DFT results

| crystal | symmetry | method | result |
|---|---|---|---|
| Zr3NiAl3Ge2 | P-62m | r²SCAN | ε2^inter(0.5 eV) 42; ε2^inter(0.75 eV) 34; ε2^inter(1 eV) 23; ε2^inter(1.25 eV) 26; ε2^inter(1.5 eV) 29; ε2^inter(2 eV) 21 |
| Rh9MnV2 | #123 | r²SCAN | magnetization M 0.0 Bohr magnetons per atom |